DFT results

- Hf3Cr2In3 [Immm], FM state: DFT (r2SCAN) (remark: doubtful: it includes the strain energy of another functional's geometry) ΔE_f 0.0 eV/atom
- RhCuPt3 [I4mm]: BEEF-vdW ΔE_f 0.0 eV/atom
- LaIr2Ga2 [P4/nmm]: DFT-PBEsol ΔE_f -0.7 eV/atom
- MoSTe [Imma]: DFT (r2SCAN) ΔE_f -0.1 eV/atom